DFT results

We ran DFT (PBEsol) on a single Pt atom adsorbed on Ru(0001) at a biaxial strain of −3% (remark: the same calculation in r2SCAN+rVV10 missed its lab check on metal adatoms) and found that its adsorption energy relative to the free atom (negative = bound) is -5.689 eV. When a single tungsten adatom on Ta(110) whose surface layer is a quarter Ru is calculated with r2SCAN+rVV10 (remark: this method missed its lab check on metal adatoms; the added element's arrangement is assumed), the adsorption energy relative to the free atom (negative = bound) is -6.505 eV. When a single molybdenum adatom on Al(111) whose surface layer is a quarter Pb is calculated with RPBE (remark: the same calculation in r2SCAN+rVV10 missed its lab check on metal adatoms; the adatom is metastable, as it's lower once it enters or rearranges the surface; functionals disagree on its spin; the added element's arrangement is assumed), the adsorption energy relative to the free atom (negative = bound) is -3.375 eV. When isolated Ti_ad on Pt(111) (biaxial tension, ε = 3%) is calculated with RPBE (remark: the same calculation in r2SCAN+rVV10 missed its lab check on metal adatoms; the program warned about an electronic state), the adsorption energy relative to the free atom (negative = bound) is -6.631 eV. When one adsorbed Pd atom on an Cu(110) substrate is calculated with RPBE (remark: the same calculation in r2SCAN+rVV10 missed its lab check on metal adatoms), the adsorption energy relative to the free atom (negative = bound) is -3.181 eV.